First-principles data

1. B20 AlPt(110) slab, 10.3 Å slab: PBEsol density of states within about 0.2 eV of the Fermi level 0.358 states/eV per atom
2. corundum V2O3 in R-3c: PBE+D2 (remark: doubtful) density of states within about 0.2 eV of the Fermi level 0.272 states/eV per atom, spin polarisation near the Fermi level 29.80 %
3. vulcanite (copper(II) telluride), ultrathin sheet, number of layers: 2: revPBE+D3(BJ) density of states within about 0.2 eV of the Fermi level 0.361 states/eV per atom
4. TiGeSi(001) slab in C2/c, 8.6 Å slab: PBEsol density of states within about 0.2 eV of the Fermi level 0.805 states/eV per atom